{"compound": "NbMn₄Rh", "space_group": "No. 216", "method": "r2SCAN meta-GGA", "Im ε_inter at ħω = 3 eV": 21, "Im ε_inter at ħω = 5 eV": 9.9}
{"compound": "MnRuZn₂", "space_group": "No. 139", "method": "r2SCAN meta-GGA", "Im ε_inter at ħω = 0.5 eV": 24, "Im ε_inter at ħω = 0.75 eV": 20, "Im ε_inter at ħω = 1 eV": 18, "Im ε_inter at ħω = 1.25 eV": 19, "Im ε_inter at ħω = 1.5 eV": 19, "Im ε_inter at ħω = 2 eV": 21}
{"compound": "Y₂Pt₄CuP₃", "space_group": "No. 115", "method": "r2SCAN meta-GGA", "Im ε_inter at ħω = 0.5 eV": 59, "Im ε_inter at ħω = 0.75 eV": 37, "Im ε_inter at ħω = 1 eV": 18, "Im ε_inter at ħω = 1.25 eV": 14, "Im ε_inter at ħω = 1.5 eV": 18, "Im ε_inter at ħω = 2 eV": 14}
{"compound": "Ti₅Fe₄Ga", "space_group": "No. 123", "method": "r2SCAN meta-GGA", "Im ε_inter at ħω = 0.5 eV": 58, "Im ε_inter at ħω = 0.75 eV": 40, "Im ε_inter at ħω = 1 eV": 32, "Im ε_inter at ħω = 1.25 eV": 31, "Im ε_inter at ħω = 1.5 eV": 25, "Im ε_inter at ħω = 2 eV": 21}
{"compound": "SrZnBi₂", "space_group": "No. 62", "method": "r²SCAN+rVV10", "Im ε_inter at ħω = 3 eV": 20, "Im ε_inter at ħω = 5 eV": 8.3}
{"compound": "Pd₅InGe", "space_group": "No. 123", "method": "r2SCAN meta-GGA", "Im ε_inter at ħω = 3 eV": 9.0, "Im ε_inter at ħω = 5 eV": 5.0}
{"compound": "Sr₂PtAl", "space_group": "No. 38", "method": "r2SCAN meta-GGA", "Im ε_inter at ħω = 0.5 eV": 59, "Im ε_inter at ħω = 0.75 eV": 37, "Im ε_inter at ħω = 1 eV": 19, "Im ε_inter at ħω = 1.25 eV": 16, "Im ε_inter at ħω = 1.5 eV": 17, "Im ε_inter at ħω = 2 eV": 8.7}
{"compound": "Pd₆CuAl₂", "space_group": "No. 136", "method": "r2SCAN meta-GGA", "Im ε_inter at ħω = 3 eV": 9.1, "Im ε_inter at ħω = 5 eV": 5.6}